Simulation summary

## cubic mercury telluride (F-43m)
PBE+D3 results
remark: doubtful: it includes the strain energy of another functional's geometry
energy relative to the P3121 phase: 7.90 meV/atom

## Ga5AlP6 (Cm), -2% uniaxial strain along [010]
HSE06@PBE results
theoretical Eg^dir: 2.449 eV

## GeSb2S4 (R-3m)
optB86b-vdW results
theoretical band gap: 0.0 eV

## zinc-blende aluminum phosphide (F-43m)
DFT-PBEsol results
atomic volume: 20 Å3/atom

## Lu2F3Cl3 (P-6m2)
r2SCAN+rVV10 results
heat of formation: -3.1 eV atom⁻¹

## BiSbTe3 (R3m), +1.5% uniaxial strain along [11-20]
DFT (LDA) results
atomic volume: 32 Å3/atom

## CsAgPb2Br6 (P4/mmm)
PBE+D3 results
remark: doubtful: it includes the strain energy of another functional's geometry
heat of formation: -1.0 eV atom⁻¹

## ordered In0.4Al0.6Bi (R3m)
DFT-PBE results
density ρ: 6.291 g/cm^3
nearest-neighbor distance averaged over all atoms: 2.815 Å
lattice parameter along the a axis: 4.662 Å
cell parameter along the c axis: 57.03 Å
⟨dNN⟩ (Bi site, 4-fold coordination): 2.855 Å